DFT results

Calculations on K₂MgGeS₄ (No. 121) with HSE06 yield a ΔEf of -1.13 eV atom⁻¹.
Calculations on ordered Sc₀.₂₅In₀.₂₅Al₀.₅N (No. 123) with AM05 (remark: doubtful: it includes the strain energy of another functional's geometry) yield a ΔEf of -0.80 eV atom⁻¹.
With PBEsol, we obtain for the radium strontium mercury arsenide RaSr₂Hg₆As₆ (No. 162) a ΔEf of -0.43 eV atom⁻¹.
With SevenNet-0 (machine-learned potential), we obtain for intermetallic MgTi₃Cu₄ (No. 166) a ΔEf of -0.10 eV atom⁻¹.
Calculations on YRu₂BP (No. 63) with PBEsol yield a ΔEf of -0.75 eV atom⁻¹.
Calculations on Sc₂Ge₂Te₇ (No. 12) with PET-OMAD-S (machine-learned potential) yield a ΔEf of -0.33 eV atom⁻¹.
With MACE-MPA-0 (machine-learned potential), we obtain for the copper aluminum sulfide Cu₃AlS₄ (No. 121) a ΔEf of -0.52 eV atom⁻¹.
Calculations on InGeTe₂ (No. 123) with LDA (remark: doubtful: it includes the strain energy of another functional's geometry) yield a ΔEf of -0.15 eV atom⁻¹.
With PET-OMat-S (machine-learned potential), we obtain for the cobalt palladium arsenide CoPdAs (No. 216) a ΔEf of -0.13 eV atom⁻¹.
With PBEsol, we obtain for intermetallic Ti₄Co₂AgIn₄ (No. 10) a ΔEf of -0.28 eV atom⁻¹.
Calculations on Ti4FeCu3 (P4/mmm) with LDA (remark: doubtful: it includes the strain energy of another functional's geometry) yield a ΔEf of -0.13 eV atom⁻¹.
With r²SCAN, we obtain for intermetallic TiCr₅Tl₂ (No. 115) a ΔEf of 0.70 eV atom⁻¹.
With PBEsol, we obtain for gallium selenide (No. 194) a ΔEf of -0.31 eV atom⁻¹. Experimentally, GaSe (phase not stated) has a formation enthalpy of -161.2 kJ/mol.
Calculations on the potassium calcium titanium selenide K₂CaTiSe₄ (No. 10) with PET-MAD-S 1.6 (machine-learned potential) yield a ΔEf of -1.60 eV atom⁻¹.
Calculations on the scandium copper oxide ScCu₂O₄ (No. 88) with MACE-MPA-0 (machine-learned potential) yield a ΔEf of -1.74 eV atom⁻¹.
With r²SCAN, we obtain for Pb2Si11C (Imm2) a ΔEf of 0.35 eV atom⁻¹.